Computed values

* delta-tungsten mononitride: r2SCAN nearest neighbours (W–N) 2.19 Å
* AuNaBr₄ [P2₁/c, #14]: r2SCAN+rVV10 nearest neighbours (Au–Br) 2.45 Å, nearest neighbours (Na–Br) 2.93 Å
* Sn₅O₁₀P₂ [P-1, #2]: r2SCAN nearest neighbours (P–O) 1.53 Å, nearest neighbours (Sn–O) 2.08 Å
* Sc3Se2S2 [C2/m]: r2SCAN nearest neighbours (Sc–S) 2.61 Å, nearest neighbours (Sc–Se) 2.67 Å